{"compound": "Na3TeH", "space_group": "P63/mmc", "system": "As substituting for Te, 1 in 6", "method": "PET-OMat-S (machine-learned potential)", "substitution energy [eV]": 2.0}
{"compound": "PdNi4", "space_group": "I4/mmm", "method": "hybrid DFT (HSE06)", "remark": "doubtful: it includes the strain energy of another functional's geometry", "energy of formation [eV/atom]": -0.1}
{"compound": "tetragonal Ba₂CuSi₂O₇", "space_group": "P4̄2₁m", "system": "bismuth substitutional on silicon (BiSi), 1/8 substitution", "method": "DFT-PBEsol", "net spin moment of the cell [μB]": 5, "largest spin moment on one atom [μB]": 0.637}
{"compound": "trigonal Al₃N₂As", "space_group": "P3m1", "system": "neutral aluminum monovacancy (VAl) (site 6 of 6), 36-atom supercell", "method": "mBEEF", "density of states within about 0.4 eV of the Fermi level [states/eV per atom]": 0.105}
{"compound": "monoclinic Ba₂HgPSb (100) surface", "space_group": "P2₁/m", "system": "7.6 Å thick film", "method": "HISS+SOC", "calculated band gap [eV]": 1.0}
{"compound": "Li2VF6", "space_group": "P42/mnm", "system": "neutral Li vacancy, 36-atom cell", "method": "DFT-PBEsol", "net spin moment of the cell [μB]": 3, "largest spin moment on one atom [μB]": 0.746}
{"compound": "monoclinic zirconium titanium selenide ZrTiSe₄", "space_group": "P2/m", "system": "scandium substitutional on titanium (ScTi), 1/4 substitution", "method": "rev-vdW-DF2", "density of states within about 0.4 eV of the Fermi level [states/eV per atom]": 0.217}
{"compound": "monoclinic WPd₂Au₂ intermetallic", "space_group": "Cm", "method": "DFT (r2SCAN)", "density [g/cm³]": 16.58, "mean distance to the nearest neighbour [Å]": 2.725, "lattice constant a [Å]": 9.013, "lattice constant b [Å]": 3.884, "lattice constant c [Å]": 6.375, "β of the conventional cell [°]": 134.8}